First-principles data

r²SCAN predicts that antimony-site tin (site 2 of 3) in barium yttrium palladium antimonide (Ba2YPd3Sb4) (C222, #21) (1/12 substitution) has a substitution energy of 0.17 eV.
r²SCAN predicts that indium-site tin (4-fold site) in calcium indium oxide (CaIn5O8) (F-43m, #216) (1/20 substitution) (remark: doubtful) has a substitution energy of 0.56 eV.
HSE06 predicts that oxygen-site phosphorus in spinel GeCu2O4 (I4_1/amd, #141) (1/16 substitution) (remark: doubtful: it includes the strain energy of another functional's geometry) has a substitution energy of 5.00 eV.
PBEsol predicts that Ru substituting for Pt in RhPtNiGa (F-43m) (1 in 8) has a substitution energy of 0.76 eV.
r²SCAN gives magnesium-site calcium (13-fold site) in intermetallic Mg2Ga (P-62m, #189) (1/18 substitution) a substitution energy of -0.66 eV.
PBEsol predicts that lead-site indium (site 2 of 2) in lithium iridium lead oxide (LiIrPb2O6) (R3, #146) (1/8 substitution) has a substitution energy of -0.79 eV.
r2SCAN+rVV10 gives magnesium-site beryllium in trimagnesium dinitride (Ia-3, #206) (1/24 substitution) a substitution energy of 0.60 eV.
vdW-DF-C09 gives cadmium-site iron in rock-salt cadmium monosulfide (1/27 substitution) (remark: doubtful: it includes the strain energy of another functional's geometry) a substitution energy of 1.08 eV.
r2SCAN+D3(BJ) gives sulfur-site nitrogen (next to 2 Hf and 1 V) in hafnium zirconium vanadium sulfide (Hf2ZrVS8) (P2/m, #10) (1/16 substitution) a substitution energy of 0.98 eV.
HSE06 gives barium-site lanthanum in barium vanadium oxide (BaV3O8) (P2_1/m, #11) (1/4 substitution) (remark: doubtful: it includes the strain energy of another functional's geometry) a substitution energy of 0.18 eV.
PET-OMat-S (machine-learned potential) predicts that sulfur-site bromine in WC-type hafnium monosulfide (P-6m2, #187) (1/18 substitution) has a substitution energy of 2.80 eV.
PET-OMAD-S (machine-learned potential) gives silicon-site bismuth in wurtzite-stannite Cu2CdSiSe4 (1/4 substitution) a substitution energy of 1.40 eV.
BEEF-vdW predicts that Pb substituting for Al in NiAl2O4 (I41/amd) (1 in 8) (remark: doubtful: it includes the strain energy of another functional's geometry) has a substitution energy of 6.84 eV.
HSE06 gives Ni substituting for Al in A15 Nb3Al (Pm-3n) (1 in 8) (remark: doubtful: it includes the strain energy of another functional's geometry) a substitution energy of 0.81 eV.
r²SCAN gives Li substituting for Ti in Ti2AlN (P63/mmc) (1 in 16) a substitution energy of 1.86 eV.
PET-OMat-S (machine-learned potential) gives titanium-site vanadium in intermetallic TiIr3 (P6_3/mmc, #194) (1/6 substitution) a substitution energy of 0.67 eV.
HSE06 predicts that Pb substituting for Cu in stannite Cu2HgSiTe4 (I-42m) (1 in 10) (remark: doubtful: it includes the strain energy of another functional's geometry) has a substitution energy of 1.52 eV.
optB88-vdW predicts that Bi substituting for P (next to 3 Nb and 3 Ti) in TiNb3C2P2 (P3m1) (1 in 8) (remark: doubtful: it includes the strain energy of another functional's geometry) has a substitution energy of 3.35 eV.
r2SCAN+D3(BJ) predicts that nitrogen-site carbon (next to 2 In and 4 Sc) in yttrium scandium indium nitride (YSc2In3N6) (Pmmm, #47) (1/12 substitution) has a substitution energy of 3.80 eV.
HSE06 gives mercury-site indium (site 1 of 3) in silver mercury tin selenide (Ag4Hg3Sn2Se9) (P1, #1) (1/6 substitution) (remark: doubtful: it includes the strain energy of another functional's geometry) a substitution energy of -1.06 eV.
SOGGA11 gives indium-site palladium in Ti2InN MAX phase (1/8 substitution) a substitution energy of -0.65 eV.
rVV10 predicts that Hf substituting for Zr in Mg2ZrPt3 (P4/mmm) (1 in 4) (remark: doubtful: it includes the strain energy of another functional's geometry) has a substitution energy of -0.08 eV.
r²SCAN gives Pt substituting for Co in ZrTaCoSi2 (I-4m2) (1 in 5) (remark: doubtful) a substitution energy of -0.42 eV.
r2SCAN+rVV10 predicts that aluminum-site gallium in aluminum manganese tungsten oxide (Al2MnWO8) (Cmmm, #65) (1/4 substitution) has a substitution energy of 3.11 eV.
BEEF-vdW predicts that V substituting for Hf in HfTaB4 (P6/mmm) (1 in 4) has a substitution energy of 1.29 eV.
LDA gives magnesium-site antimony (11-fold site) in β′-Mg9Si5 (1/18 substitution) (remark: doubtful: it includes the strain energy of another functional's geometry) a substitution energy of 1.23 eV.
PET-OMat-S (machine-learned potential) gives tellurium-site bromine in Cs2TeI4 (I4/mmm, #139) (1/4 substitution) a substitution energy of 1.08 eV.
PBEsol predicts that Ta substituting for Nb in Nb2Pd9Bi (P4/mmm) (1 in 4) has a substitution energy of -0.24 eV.
r2SCAN+rVV10 gives Fe substituting for Ru (site 2 of 3) in BiRu3O6 (R3) (1 in 9) (remark: doubtful: the cells may be in different spin or electronic states, so their differences needn't come from the stated change) a substitution energy of -1.71 eV.
HSE06 predicts that molybdenum-site bismuth in Ti4MoC4N (R-3m, #166) (1/4 substitution) has a substitution energy of 8.28 eV.
TPSS predicts that iridium-site gallium in rutile iridium(IV) oxide (1/8 substitution) (remark: doubtful: it includes the strain energy of another functional's geometry) has a substitution energy of -2.78 eV.
PET-MAD-S 1.6 (machine-learned potential) gives silicon-site sodium (6-fold site) in platinum silicide (Pt2Si3) (P6_3/mmc, #194) (1/18 substitution) a substitution energy of -0.16 eV.